Calculated properties

C (Fd-3m), W on C's site, charge -1, 1 unpaired electron / DFT (PBEsol) (remark: rough, as its electronic state depends on the k-points; rough, as its distortion may be an artifact of one k-point; the force constants are rough; sensitive to a small gap between the defect's levels) / stretching force constant between W and C (the nearest C) 38.1 eV/Å² / stretching force constant between W and C (the 2nd nearest C) 36.1 eV/Å² / stretching force constant between W and C (the 3rd to 4th nearest C) 32.7 eV/Å²